Computed values

Formula	Symmetry	Functional	Remark	Enthalpy of mixing ΔH_mix from the Immm end members Au2Ag3 and Cu2Ag3 [meV/atom]
CuAu3Ag6	C2	r²SCAN	-	2.924
Cu3AuAg6	C2	EAM (force field)	doubtful: the cell and its end members may not have kept one structure	-11.34